Task: estimate the LAK on r²SCAN geometries result for a Ga atom (bonded to 4 O; 3.04 Å from the defect) at interstitial H (charge -1; as H on metal; nearest metals Ga at 1.6 Å, In at 2.3 Å, Zn at 2.7 Å, Ga at 3.0 Å and Ga at 3.0 Å) in amorphous InGaZnO₄ with a low mass density of 4.75 g cm⁻³ (remark: such values missed their lab check; a learned potential made the glass; usually not the lowest form at this charge; includes a lasting rearrangement of the glass).
Answer: ⁷¹Ga quadrupolar coupling constant C_Q 9.7 MHz

Task: estimate the r²SCAN with semicore states result for a Ga atom (bonded to 4 O at 1.85 to 1.93 Å) in amorphous indium-gallium oxide (1:2 In:Ga) (no defects, quench #2) (remark: such values missed their lab check; a learned potential made the glass).
Answer: ⁷¹Ga quadrupolar coupling constant C_Q 16.3 MHz

Q: What does LAK on r²SCAN geometries give for a Ga atom (bonded to 4 O at 1.84 to 1.89 Å) in amorphous In-Ga-Zn oxide (In:Ga:Zn = 1:4:1) (defect-free, quenched sample 1) (remark: such values missed their lab check; a learned potential made the glass)?
A: The ⁷¹Ga quadrupolar coupling constant C_Q is -7.3 MHz.

Q: What does HSE06 on r²SCAN geometries give for a Ga atom (bonded to 5 O; to 4 O without the defect; 3.39 Å from the defect) at interstitial H (charge -1; as a hydroxyl; nearest metals Zn at 2.6 Å, Ga at 2.6 Å, Ga at 2.7 Å, In at 3.3 Å and In at 3.3 Å) in amorphous In-Ga-Zn-O (In:Ga:Zn = 1:3:2) (remark: such values missed their lab check; a learned potential made the glass; metals trap two of the electrons, and in HSE06 such forms are almost never as stable as charge +1)?
A: The ⁷¹Ga quadrupolar coupling constant C_Q is -30.6 MHz.